When Mo2FeB (molybdenum iron boride) (Cmcm, no. 63) is calculated with DFT-PBE, the atomic volume is 12 Å³/atom. When CdPbBi2 (P-6m2) is calculated with DFT-PBEsol, the atomic volume is 32 Å³/atom. We ran r2SCAN+D4 on SiIF5 (Cm, no. 8) and found that its E_f is -2.6 eV atom⁻¹. When AgAsP2S6 (P-31c) is calculated with DFT-HSE06, the theoretical direct gap Eg^dir is 2.37 eV. We ran DFT-r2SCAN on the Sc-Ti-Ru compound ScTiRu2 (Fm-3m, no. 225) and found that its bulk modulus K is 191 GPa. We ran DFT-r2SCAN on the Li-Ir-Zn compound LiIrZn2 (Fm-3m, no. 225) and found that its E_f is -0.4 eV atom⁻¹. We ran DFT-PBE on ScBH (R-3m) and found that its theoretical electronic band gap is 0.0 eV. When SbIBr2Cl6 (C2) is calculated with DFT-HSE06, the theoretical direct gap Eg^dir is 2.73 eV.